| compound | symmetry | case | functional | remark | result |
|---|---|---|---|---|---|
| tetragonal ordered PbS0.2Se0.8(001) surface | I4/m | 12.1 Å film | hybrid DFT (HSE06) | - | ionization potential (IP) 4.79 eV |
| rhombohedral silicon monotelluride (SiTe) | R-3m | Al_Si center, 1 in 14 | DFT (LDA) | - | substitution energy E_sub -0.65 eV |
| tetragonal Al3Sc5(110) surface | P4/mmm | 6.6 Å film | DFT (r2SCAN) | - | WF 3.44 eV |
| monoclinic RuHf2Si2(010) surface | C2/m | 8.0 Å film | DFT-PBEsol | - | calculated band gap 0.00 eV |
| hexagonal AlZrMg(10-10) surface | P-62m | 20.4 Å film | DFT-PBEsol | - | WF 3.88 eV |
| tetragonal ordered PbSe0.5Te0.5(110) surface | I4_1/amd | 8.9 Å film | HISS | - | electron affinity (EA) 3.60 eV |
| rhombohedral CsO3Cl(11-20) surface | R3m | 12.7 Å film | DFT (r2SCAN) | - | electron affinity (EA) 0.79 eV |
| hexagonal SnV4C2Se | P-6m2 | - | SOGGA | doubtful: it includes the strain energy of another functional's geometry | formation energy per atom -0.56 eV per atom |